Simulation summary

When the (110) CdPt2 surface in Fd-3m is calculated with r2SCAN+rVV10, the surface energy γ is 1.42 J m⁻².
When the (011) Tl4ZnCs surface in Immm is calculated with RPBE, the surface energy γ is 0.06 J m⁻².
We ran DFT-r2SCAN on the (21-30) Y3GeN2 surface in P6_3/mmc and found that its surface energy γ is 1.32 J m⁻².
When the (111) surface of Cs3BiSe3 in P213 is calculated with DFT-r2SCAN, the surface energy γ is 0.21 J m⁻².
We ran r2SCAN+U+rVV10 on the (101) surface of CaFe2O4 in Pnma and found that its surface energy γ is 1.59 J m⁻².
We ran r2SCAN+rVV10 on the (111) NbThGe2 surface in Pnma and found that its surface energy γ is 1.59 J m⁻².
When the (001) Lu2BaO4 surface in Pnma is calculated with DFT-r2SCAN, the surface energy γ is 1.00 J m⁻².
We ran DFT-r2SCAN on the (321) surface of Nb3W5 in Im-3m and found that its surface energy γ is 3.39 J m⁻².
When the (110) FeSi-type manganese monosilicide surface is calculated with DFT-r2SCAN, the surface energy γ is 1.83 J m⁻².
When the (01-11) Cd4CaTe5 surface in P3m1 is calculated with r2SCAN+rVV10 (remark: perhaps lowered by a distortion), the surface energy γ is 0.38 J m⁻².
We ran DFT-r2SCAN on the (011) WLi3O4 surface in P2/c and found that its surface energy γ is 0.86 J m⁻².
We ran DFT-r2SCAN on a (103) slab of beryllium diphosphide (BeP2) in I4_1/amd and found that its surface energy γ is 1.05 J m⁻².